Calculated properties

A15 vanadium-gallium in Pm-3n, biaxial ε_∥ = -1.5%, (001) plane by DFT-PBEsol -> density of states within about 0.2 eV of the Fermi level 1.657 states/eV per atom, mean in-plane stress, positive in tension -2.509 GPa